DFT results

beta-silicon carbide, Be replacing Si (BeSi), charge -2, no free-carrier scattering by HSE06 (partly with r2SCAN force constants) + T-matrix and Boltzmann transport (remark: the same calculation in r2SCAN missed its lab check on dopants that give free carriers; the defect's scattering is probably a little low; the change in the bonds probably reaches beyond the atoms calculated) => 300 K lattice thermal conductivity at a defect density of 1E17 cm-3 541 W/mK, κ_ph (T = 300 K, n_def = 1 × 10¹⁸ cm⁻³) 539 W/mK, phononic thermal conductivity at 300 K with 1 × 10¹⁹ defects per cubic centimetre 520 W/mK, κ_L at 300 K with 1 × 10²⁰ defects/cm³ 412 W/mK, k_L (300 K, defect conc. 1e21 cm⁻³) 218 W/mK